crystal & space group & method & remark & enthalpy of mixing ΔH$_{mix}$ from the P4/nmm end members AlZrTe and AlZrSe [meV atom⁻¹] \\
\hline
Al$_{2}$Zr$_{2}$TeSe & P4mm & SCAN+rVV10 & doubtful: it includes the strain energy of another functional's geometry & 13.45 \\